DFT results

PET-OMAD-S+D3(BJ) (machine-learned potential) run on β-As2Te3 [R-3m], +1.6% biaxial strain in the (0001) plane, other dimensions held finished: energy relative to the unstrained cell = 4.890 meV/atom, mean in-plane stress, positive in tension = 1.827 GPa
DFT-r2SCAN run on AlGaBAs3 [P3m1], (0001) in-plane biaxial strain of +3% finished: energy relative to the unstrained cell = 19.13 meV/atom, mean in-plane stress, positive in tension = 4.906 GPa